DFT results

Within HSE06, Rb2TeCl4Br2 [I4/mmm] (+1.6% uniaxial strain along [110]) is found to have a mean electron effective mass of 0.56 m_e. Within MACE-MPA-0 (machine-learned potential), MoZr4CN4 [Imm2, orthorhombic] (remark: without LO-TO splitting) is found to have a highest zone-center phonon frequency of 515 cm-1. Within r2SCAN, AlCoNi2C [P4/mmm] is found to have a density of 6.874 g/cm³, a mean distance to the nearest neighbour of 2.018 Å, a lattice constant a of 3.745 Å, a lattice constant c of 3.708 Å and a mean distance from the Co site to its 2 nearest neighbours of 1.854 Å. YNa2SbTe4 [P2/m, monoclinic] was studied in PBEsol, where its calculated band gap equals 0.94 eV.